DFT results

compound; space group; system; method; remark; result
free pair of neutral carbon and scandium atoms; -; lowest-lying state found, measured from the free-atom dissociation limit; scalar-relativistic Hartree-Fock; not checked against measurements; "potential energy of interaction with the atoms 1.4 Å apart 3.258 eV; potential energy of interaction with the atoms 1.5 Å apart 1.818 eV"
gas-phase dissociation Ga(NEt2) → Ga + NEt2; -; -; r2SCAN-D4//ωB97X-D3(BJ); not checked against measurements; bond strength (BDE, 0 K) 2.97 eV
amorphous Ta2O5 with 4.7 OH per nm²; -; "reaction O-H* + MoO2Cl2 → O-MoO2Cl* + HCl at a full inhibitor layer of butanethiol (bound by BuSH + OH* → C4H9S* + H2O; 3.1 per nm²), less one molecule per cell,, 1.27 nm² cell"; optB88-vdW//r2SCAN+rVV10; "not checked against measurements; an unconfirmed saddle; one patch of a glass that a learned potential made; the slab has a lower form"; "ΔE‡ relative to the separated reactants -0.46 eV; reaction barrier from the adsorbed state 0.53 eV; transition-state destabilization by the inhibitor (positive if raised), inhibited minus uninhibited surface at their respective best sites 0.79 eV"
alpha-quartz SiO2; P3221; Tc on Si's site, in its lowest form at each charge; HSE06; "the spin is unsure; the supercell may bias an open shell's anisotropy; not checked against measurements"; "ε(0/-1) − E_VBM at ΔV/V = -1.5% (hydrostatic) 4.905 eV; ε(0/-1) − E_VBM at ΔV/V = +1.5% (hydrostatic) 4.781 eV; thermodynamic transition level ε(0/-1) relative to the valence band maximum under -2% biaxial strain in the (001) plane 5.016 eV; thermodynamic transition level ε(0/-1) relative to the valence band maximum under +2% biaxial strain in the (001) plane 4.669 eV; Fermi level above EV at which the stable charge state changes between 0 and -1, for the lowest-energy defect orientation at -1% strain under uniaxial stress along [100] 4.854 eV; Fermi level above EV at which the stable charge state changes between 0 and -1, for the lowest-energy defect orientation at +1% strain under uniaxial stress along [100] 4.770 eV"
the gas-phase ion-pair formation e⁻ + MoO2EtCl → MoO2Cl⁻ + C2H5⁺ + e⁻; -; -; ωB97M-V//ωB97X-D3(BJ); "not checked against measurements; unsure, as CCSD(T) disagrees; a ground state's spin is unsure"; thermochemical onset at 0 K 8.21 eV
P-4m2 Si₃Ge with 7.5×10²⁰ Sn atoms/cm³ occupying 2.08% of the Si positions; -; ordered alloy, periodic array of neutral dopants, site beside 2 Si and 2 Ge, at the undoped r2SCAN lattice, site symmetry mm2, no spin-orbit coupling; r2SCAN; "not checked against measurements; another form is close in energy, and other methods may prefer it"; theoretical Eg between filled and empty bands (doped supercell, sampled k-points) 0.523 eV
Cr interstitial impurity inside a free-standing trigonal-prismatic (2H) MoTe₂ monolayer; -; -; r2SCAN+rVV10 with spin–orbit coupling; such values missed their lab check; "double donor level (2+/+) above Ev -0.46 eV; double donor level (2+/+) below Ec 1.50 eV; ε(+2/+1) − E_vac -5.40 eV; donor level (+/0) above Ev 0.23 eV; donor level (+/0) below Ec 0.81 eV; ε(+1/0) − E_vac -4.72 eV"
aqueous cleavage of the Si-O bond of Si(OH)3-OAs(OH)2 (a cluster model of arsenic-doped oxide) by HF with H3O⁺; -; 3 extra explicit H2O, [preassociated etchant] = 1 M, associative mechanism; ωB97M-V/SMD//B3LYP-D4; this method missed its lab check; "Gibbs free energy of the fourth transition state (Si-O bond cleavage) relative to the separated reactants at 25 °C 21.0 kJ/mol; Gibbs free energy change from the separated reactants to the product complex at 25 °C -8.0 kJ/mol"
a Ga vacancy with added H near the interface of amorphous SiO2 on amorphous InGaZnO4; -; 2.6 Å into the amorphous InGaZnO4 from interface 1; r2SCAN; "one site in one model; the defect moves or rebonds away from this site; includes a wider rearrangement of the stack; an unsure charge correction; not checked against measurements"; Eb(H) at constant q = +3 (vs. free H atom, Eb > 0 means bound) 5.27 eV
single molybdenum vacancy in a freestanding 2H-MoS₂ monolayer at a biaxial tensile strain of 4%; -; -; r2SCAN+rVV10; -; favored charge state with the Fermi energy at the gap centre 0.00 e
cobalt disilicide (CoSi₂); Fm3̄m, #225; Mg interstitial defect; RPBE; not checked against measurements; "E_f − E_f,min for Mg sites, Co-rich limit bounded by zero native defect formation energy 0.37 eV; E_f − E_f,min for Mg sites, Si-rich limit bounded by zero native defect formation energy 0.00 eV; relative formation energy of Mg (most stable site = 0) at chemical potentials midway between the two limits 0.14 eV"
cyclo[CCH(O)CH2CHCHCH] adsorbed on Ru(10-11); -; -; rev-vdW-DF2; this method missed its lab check; E_f [H₂O(g)/CH₄(g)/H₂(g) reference] 4.68 eV